First-principles data

dissociative electron attachment to gas-phase GeCl3(OH) yielding Cl⁻ and GeCl2(OH) was studied in PBE0-D3(BJ)//ωB97X-D3(BJ) (remark: not checked against measurements), where its thermochemical reaction threshold ΔE(0 K) equals 0.29 eV.
Within transition-state theory with Eckart tunneling on PBE0-D3(BJ)//ωB97X-D3(BJ), the exchange reaction NbF5(g) + SiCl4(g) → NbClF4(g) + SiCl3F(g) (remark: not checked against measurements) is found to have a log₁₀ of the rate coefficient in cm³ molecule⁻¹ s⁻¹ at 100 °C in the high-pressure limit of -23.9, a log₁₀ of the rate coefficient in cm³ molecule⁻¹ s⁻¹ at 200 °C in the high-pressure limit of -21.9, a log₁₀ of the rate coefficient in cm³ molecule⁻¹ s⁻¹ at 300 °C in the high-pressure limit of -20.6 and a log₁₀ of the rate coefficient in cm³ molecule⁻¹ s⁻¹ at 400 °C in the high-pressure limit of -19.6.
Within scalar-relativistic PBE0, an isolated neutral Be–Al atom pair (most stable electronic state found, E = 0 for the dissociated atoms) (remark: not checked against measurements) is found to have a two-body interaction energy at 0.6 Å separation of 107.4 eV, a two-body interaction energy at 0.7 Å separation of 66.89 eV, a two-body interaction energy at 0.8 Å separation of 44.25 eV, a two-body interaction energy at 0.9 Å separation of 30.83 eV, a two-body interaction energy at 1 Å separation of 22.33 eV and a two-body interaction energy at 1.1 Å separation of 16.35 eV.
rutile TiO2 ((001) film strained 50% of the way to the lattice of SnO2, space group I-4) was studied in PBEsol (remark: not checked against measurements), where its total-energy difference (strained minus stress-free cell) equals 21.5 meV per formula unit, its avg. in-plane stress (tensile +, compressive −) equals 5.4 GPa and its epitaxial strain (biaxial, positive if tensile) equals 1.91 %.
Within transition-state theory on CCSD(T)//PBE0-D3(BJ), the gas-phase reaction SnH3(SMe) → SnH2 + MeSH (remark: not checked against measurements) is found to have a lg(k∞/s⁻¹) at T = 200 °C of -5.8, a lg(k∞/s⁻¹) at T = 300 °C of -2.4 and a lg(k∞/s⁻¹) at T = 400 °C of 0.0.
A primary knock-on oxygen atom in HfO2 (monoclinic baddeleyite, a < b < c, β = 99°, PKA site CN = 4 (Hf), N = 192 atoms, T = 0 K, recoil angle ≈ 3° to [-100] and 43° to a bonded neighbor's direction, O atom 2.2 Å ahead at impact parameter 1.2 Å, E_PKA = 20.6 eV, one MD run) was studied in PBEsol on r2SCAN geometries (remark: not checked against measurements; may be off, as a trajectory didn't conserve energy well), where its trajectory maximum of E_pot − E_pot(perfect crystal) equals 13.79 eV.
dissociative electron attachment to gas-phase CBrI yielding I⁻ and CBr was studied in CCSD(T)//ωB97X-D3(BJ) (remark: not checked against measurements), where its thermochemical reaction threshold ΔE(0 K) equals -0.95 eV.
Within RPBE, WSi2 (space group I4/mmm, #139) (structure type C11b, shear plane (110), shear direction [1-11], hydrostatic tension held at 2 GPa, other stresses relaxed, hydrostatic state taken as zero stress and strain) is found to have a Cauchy shear stress at 21% shear strain of 25.0 GPa, a Cauchy shear stress at 24.5% shear strain of 25.4 GPa, a Cauchy shear stress at 26.2% shear strain of 25.2 GPa and a Cauchy shear stress at 28% shear strain of 24.4 GPa.
the gas-phase dissociative electron attachment e⁻ + GaH2(OiPr) → GaH(OiPr)⁻ + H was studied in ωB97M-V//ωB97X-D3(BJ) (remark: not checked against measurements), where its thermochemical reaction threshold ΔE(0 K) equals 1.76 eV.
Randomly located tantalum vacancy defects (V_Ta) in TaN (space group P-6m2, #187) (defect-to-lattice-site ratio 11.8:100, corresponding to 24% of the tantalum positions) was studied in r2SCAN on PBEsol geometries (remark: a cell changed shape, which a film might not allow), where its DOS at EF equals 0.23 states/(eV atom).
Within r²SCAN, a Zn atom (bonded to 5 O; to 4 O without the defect; 2.75 Å from the defect) at interstitial H (charge -1; as a hydroxyl; nearest metals Ga at 2.2 Å, Ga at 2.5 Å, Ga at 2.7 Å, Zn at 2.8 Å and In at 3.0 Å) in amorphous InGaZnO4 (remark: such values missed their lab check; a learned potential made the glass; metals trap two of the electrons, and in HSE06 such forms are almost never as stable as charge +1; includes a lasting rearrangement of the glass) is found to have an electric quadrupole interaction constant C_Q(⁶⁷Zn) of -14.9 MHz and a ηQ of 0.41.
the reaction Ti(C6H6)* → Ti(cyclo[CCHCHCHCHCH])* + H* on N/Ti-terminated TiN(100) was studied in RPBE//rev-vdW-DF2 (remark: this method puts whole depositions too far uphill), where its ΔrE for separately adsorbed species equals 1.17 eV.
an isolated neutral P–Cr atom pair (most stable electronic state found, E = 0 for the dissociated atoms) was studied in scalar-relativistic r2SCAN (remark: not checked against measurements), where its two-body interaction energy at 1.1 Å separation equals 40.05 eV, its two-body interaction energy at 1.2 Å separation equals 25.38 eV, its two-body interaction energy at 1.3 Å separation equals 15.94 eV, its two-body interaction energy at 1.4 Å separation equals 9.339 eV, its two-body interaction energy at 1.5 Å separation equals 4.883 eV and its two-body interaction energy at 1.6 Å separation equals 1.945 eV.
Within r²SCAN, an O atom (bonded to 1 In and 2 Zn; 3.46 Å from the defect) at an O vacancy (charge 0; the missing O was bonded to 2 In, 1 Ga and 1 Zn; nearest metals Zn at 1.8 Å, In at 1.8 Å, Ga at 2.3 Å, In at 2.6 Å and Zn at 3.3 Å) in amorphous In-Ga-Zn oxide (In:Ga:Zn = 1:3:6) (remark: not checked against measurements; a learned potential made the glass; it may ionize in a larger cell; with the core hole its sign may differ) is found to have an initial-state oxygen 1s core-electron binding energy minus its mean value in the film without defects of -0.42 eV and an initial-state ΔBE(O 1s) vs. the same atom without the defect of 0.03 eV.
A C atom (in a molecule with no bond to the surface; bonded to 3 H and C; C-C 1.51 Å; one of 3 alike) of intact adsorbed Hf(NEtMe)4 on hydroxylated α-cristobalite SiO2(101) (single silanols, 4.9 OH/nm²) (surface concentration Γ = 0.61 nm⁻²) was studied in PBEsol ΔSCF on r2SCAN+rVV10 geometries (remark: not checked against measurements; at best metastable, as a reacted form is lower), where its C 1s binding energy shift relative to C bonded to 3 H and one C in gas-phase Hf(NEtMe)4 equals -0.30 eV.
An O atom (bonded to 1 In, 1 Ga and 1 Zn at 1.89 to 2.12 Å) (the higher in coupling of 2 such) in amorphous phase of In-Ga-Zn-O with 2:2:1 cation stoichiometry (non-defective cell, melt-quench realization 6) was studied in HSE06 on r2SCAN geometries (remark: such values missed their lab check; a learned potential made the glass), where its ¹⁷O quadrupolar coupling constant C_Q equals 6.25 MHz.
the reaction cyclo[C(C)CCHCHCHCH]* → CCHCHCHCHCC* on Mo(110) was studied in RPBE//rev-vdW-DF2 (remark: not checked against measurements), where its ΔrE for separately adsorbed species equals -0.73 eV.
Within B2GP-PLYP-D3(BJ)//ωB97X-D3(BJ), the gas-phase dissociative electron attachment e⁻ + GeMe(OMe)3 → GeMe(OMe)2⁻ + OCH3 (remark: not checked against measurements) is found to have a thermochemical reaction threshold ΔE(0 K) of 2.07 eV.
Within optB88-vdW//rev-vdW-DF2, *BBr3 → *BBr2 + *Br over W(110) (remark: not checked against measurements) is found to have a ΔrE for separately adsorbed species of -2.68 eV.
Within rev-vdW-DF2 on r2SCAN+rVV10 geometries, the reaction Si-O + H2 → Si-H + H-O of one molecule with one Si-O bond in amorphous Si40O40N18C10H14 cell representing SiOCN with 11 at.% H (at a representative 1.63 Å Si–O bond, attacked Si coordinated by 2 O, 1 N and 1 C, leaving O by 2 Si, Si–O–Si angle 126°) (remark: barely checked against measurements; the glass is a bond-switching model; probably about 0.2 eV too low, to judge by coupled cluster on molecules; the attacked bond doesn't fully break) is found to have a saddle-point energy (isolated molecule + pristine glass taken as zero) of 2.75 eV and a barrier to reaction from the molecule's energetically most favourable state beside the bond of 2.88 eV.
Within RPBE on r2SCAN geometries, Mo in solid solution in Cu (space group Fm-3m, #225) (remark: the same calculation in r2SCAN missed its lab check on differences between solutes) is found to have an equilibrium vacancy-mechanism diffusion activation energy Q, measured from its lowest-energy site of 1.82 eV.
Within r²SCAN, an O atom (bonded to 2 In and 2 Zn; 3.13 Å from the defect) at an O vacancy (charge 0; the missing O was bonded to 2 In and 2 Zn; nearest metals Zn at 1.6 Å, In at 2.0 Å, Zn at 2.1 Å, In at 2.3 Å and Zn at 3.4 Å) in amorphous indium-zinc oxide (1:1 In:Zn) (remark: such values missed their lab check; a learned potential made the glass; it may ionize in a larger cell; the sign means little, as η is near 1) is found to have a ¹⁷O quadrupolar coupling constant C_Q of 1.76 MHz and a ηQ of 0.96.
Within ωB97X-D3(BJ), the gas-phase protolysis TiI4 + HN(CH3)2 → Ti(N(CH3)2)I3 + HI is found to have a ΔS_rxn at 298 K and 1 bar of 2.3 J/(mol K) and a ZPE correction to ΔH_rxn of -15.1 kJ mol⁻¹.
the elementary step CNH* → CN* + H* on β-Mo2N(001) (Mo/N termination) was studied in RPBE//rev-vdW-DF2 (remark: not checked against measurements; the program warned about an electronic state), where its ΔrE for separately adsorbed species equals -0.19 eV.